one He atom on free-standing graphene with a four-atom hole (one C and its three neighbours) / r²SCAN+rVV10 / zero-point correction to the energy relative to the free gas (at the transition state for passing through) 0.074 eV